| compound | symmetry | case | method | remark | highest zone-center phonon [cm-1] |
|---|---|---|---|---|---|
| PdNiP | P-62m | on the lattice of FeNiP | GGA-PBEsol | without LO-TO splitting | 466 |
| Ba2Pt2RhAuB4 | C222 | - | GGA-PBEsol | without LO-TO splitting | 574 |